DFT (PBEsol) run on BrCl3Na4 (No. 221), +3% biaxial strain in the (001) plane finished: calculated Eg (direct) = 4.580 eV
PW91 run on GeSi2Sn (No. 25), +1% biaxial strain in the (001) plane (remark: doubtful: the gap is so narrow that the bands may be crossed or inverted) finished: calculated Eg (direct) = 0.329 eV